r²SCAN run on CuMn2B2 (space group P4/mbm, no. 127) finished: energy of formation = -0.21 eV per atom
r²SCAN run on Pb3Sr2O8 (space group C2/m, no. 12) finished: energy of formation = -1.72 eV per atom
r2SCAN+rVV10 run on AuRbTe (space group P63/mmc, no. 194) finished: energy of formation = -0.74 eV per atom
HSE run on Ga2S3 (space group R-3c) finished: energy of formation = -0.60 eV per atom [observed: Ga2S3 (Cc): formation enthalpy = -122.8 kcal/mol, or -1.065 eV/atom (298 K)]
r²SCAN run on Zn3MoN4 (space group Pmn21) finished: energy of formation = -0.36 eV per atom
r2SCAN+U run on BaTi5O11 (space group P21/c) finished: energy of formation = -3.35 eV per atom
r²SCAN run on Ba3As2O6 (space group P-1, no. 2) finished: energy of formation = -2.45 eV per atom